First-principles data

Crystal	Symmetry	System	Theory	Remark	WF [eV]
tetragonal Ag8In	I4/mmm, #139	(100)-oriented surface, thickness t = 13.0 Å	PBEsol	doubtful	4.28